| Compound | Case | Functional | Remark | Result |
|---|---|---|---|---|
| carbon-depositing step CCO* → CO* + C* on the (100) face of iridium | - | harmonic transition-state theory on r2SCAN+rVV10//rev-vdW-DF2 | the same calculation in rev-vdW-DF2 missed its lab check on barriers | log₁₀ of the forward rate constant k_f (s⁻¹) at 200 °C 6.7; log₁₀ of the forward rate constant k_f (s⁻¹) at 300 °C 7.8; log₁₀ of the forward rate constant k_f (s⁻¹) at 400 °C 8.5; log10 of the site-normalized backward rate constant in s⁻¹ at unit coverages, 300 °C -2.4 |
| the reaction Me-amd* → CH3NC(CH3)NCH2* + H* on Ru(10-15) precovered with 3.0 O per nm² | 1.35 nm² cell, Me-amd: N,N'-dimethylacetamidinate | harmonic transition-state theory on rev-vdW-DF2 | this method missed its lab check on clean surfaces' barriers | log₁₀ of the forward rate constant k_f (s⁻¹) at 200 °C 8.6; log₁₀ of the forward rate constant k_f (s⁻¹) at 300 °C 9.4; log₁₀ of the forward rate constant k_f (s⁻¹) at 400 °C 9.9; log10 of the site-normalized backward rate constant in s⁻¹ at unit coverages, 300 °C 8.3 |
| MoOCl3(ads) → MoCl3(ads) + O(ads) on Mo(110) at an O precoverage of 10.7 nm⁻² | lateral cell area: 1.12 nm² | harmonic transition-state theory on rev-vdW-DF2 | this method missed its lab check on clean surfaces' barriers; the layer rearranges into a higher form than its reference, and a lower one may exist; an adsorbed state may be short-lived; it may split as it lands; a ligand has nearly left the adsorbed molecule; the layer has a lower arrangement that the search missed; the barrier may be far too high, as the path may not begin at the reactant's lowest pose; only an estimate, as no saddle converged; may be too fast, as any rise to the separated fragments isn't counted | log₁₀ of the forward rate constant k_f (s⁻¹) at 200 °C -5.8; log₁₀ of the forward rate constant k_f (s⁻¹) at 300 °C -2.6; log₁₀ of the forward rate constant k_f (s⁻¹) at 400 °C -0.3 |